Computed values

crystal	space group	theory	CBM effective mass [m_e]
K3NaTh2O6	C2/c	DFT (r2SCAN)	0.50